HSE06 run on tetragonal CaMoO4 (calcium molybdate) (space group I41/amd), (1 1 0) facet, 7.8 Å thin film finished: electron affinity (EA) = 3.40 eV
PBEsol+DMFT run on orthorhombic CaRuO3 (calcium ruthenium trioxide) (space group Cmcm) finished: long-time d-shell moment in the paramagnet (maximum over sites) = 1.559 μB, maximum instantaneous local moment of a d shell = 1.985 μB
HISS run on BaYCuSe3 (space group P21/m) finished: calculated direct band gap = 1.863 eV
r2SCAN+D3(BJ)-ATM+SOC run on monoclinic P3W2 (space group C2/m) finished: ΔH_f = -0.41 eV atom⁻¹